Simulation summary

[HSE06 (partly with r2SCAN force constants) + T-matrix and Boltzmann transport] diamond-cubic Ge (Fd-3m), Pb on Ge's site, neutral (remark: the same calculation in r2SCAN missed its lab check): κ_ph (T = 300 K, n_def = 1 × 10¹⁷ cm⁻³) = 66.3 W/mK, 300 K lattice thermal conductivity at a defect density of 1E18 cm-3 = 65.1 W/mK, lattice thermal conductivity at room temperature for a defect concentration of 1 × 10¹⁹ cm⁻³ = 58.2 W/mK, lattice thermal conductivity (LTC) with 1 × 10^20 defects/cm^3 at room temperature = 39.1 W/mK, phonon thermal conductivity at room temperature and a defect density of 1 × 10²¹ cm⁻³ = 16.4 W/mK
[r2SCAN meta-GGA] an O vacancy with added 2 H near the interface of amorphous Al2O3 on amorphous InGaZnO4, 0.4 Å into the amorphous Al2O3 from interface 2 (remark: one site in one model; one charge is only metastable; the same calculation in HSE06 missed its lab check): thermodynamic transition level ε(+2/0) relative to the valence band maximum of amorphous InGaZnO4 = 2.70 eV
[HSE06-D3(BJ)//r2SCAN+rVV10] Si(111), with one H on each top Si atom, etch step (*Si)SiHF2 + HF(g) → *SiH + SiHF3(g) (HF breaking the last Si-Si back bond), 1.15 nm² cell (remark: r2SCAN+rVV10 missed its lab check on barriers): activation energy from the adsorbed state = 1.55 eV, ΔE_TS (relative to the separated reactants) = 1.30 eV, reverse activation energy from the adsorbed products = 2.66 eV
[PBE0-D3(BJ)//ωB97X-D3(BJ)] TiI2⁺ + O + 2e⁻ channel in electron ionization of gaseous TiOI2 (remark: not checked against measurements): thermochemical threshold E_th(0 K) = 14.06 eV
[HSE06 hybrid DFT] β-Ga2O3, copper on the gallium site (Cu_Ga), charge-neutral, spin S = 2/2, on the Ga(oct) sublattice: d(Cu–O) to the closest O atom = 1.95 Å, k_stretch(Cu–O) for the nearest O = 5.9 eV/Å², copper–oxygen separation for the 2nd to 3rd closest neighbouring oxygen atoms = 1.97 Å, bond-stretching force constant between copper and each of its 2nd to 3rd closest oxygen atoms = 5.1 eV/Å², distance between Cu and its 4th closest O neighbour = 1.99 Å, Cu–O stretching force constant for the 4th nearest O atom = 4.2 eV/Å²
[r2SCAN+rVV10] aniline adsorbed on amorphous HfO2 with 6.7 F per nm², intact molecule, surface coverage 0.84 nm^-2 (remark: one small patch, and a learned potential made the glass; the surface is metastable, as it has a lower form): net Bader charge of the adsorbate = 0.13 e, ΔE_vac on adsorption = -0.90 eV
[ωB97X-D3(BJ)] gaseous Si(OMe)3(OPh)⁺, doublet, cation of: trimethoxy(phenoxy)silane: E_ZPE = 6.144 eV
[r2SCAN+rVV10] hydrogenated amorphous silicon carbonitride (SiCN:H) with 39% H (modelled as Si36N22C28H54), reaction Si-H + H2 → Si-H + H2 of one molecule with one Si-H bond, at one 1.48 Å bond picked as typical, with the attacked Si bonded to 1 H, 1 N and 2 C, and the leaving H to 1 Si (remark: this method missed its lab check on reaction energies; the glass is a bond-switching model; an exchange, so it measures only a rearrangement of the glass): Δ_rG at 25 °C and gas partial pressures of 1 bar each, with the by-product released as a gas = 0.00 eV, Δ_rG at 400 °C and gas partial pressures of 1 bar each, with the by-product released as a gas = 0.00 eV, Δ_rG at 900 °C and gas partial pressures of 1 bar each, with the by-product released as a gas = 0.00 eV